{"formula": "SiH3 on amorphous SiO2 with 4.1 OH/nm²", "case": "adsorbed as the whole molecule, 0.69 per square nanometre", "xc": "RPBE-D3//r²SCAN+rVV10", "remark": "the same calculation in r2SCAN+rVV10 missed its lab check; one small patch, and a learned potential made the glass; the surface is metastable, as it has a lower form", "electronic adsorption energy ΔE_ads, exothermic negative [eV]": -0.36}
{"formula": "Pt(MeCp)Me3 adsorbed on Si(111), with one H on each top Si atom", "case": "adsorbed as the whole molecule, 0.87 per square nanometre", "xc": "rev-vdW-DF2//r²SCAN+rVV10", "remark": "not checked against measurements", "electronic adsorption energy ΔE_ads, exothermic negative [eV]": -0.44}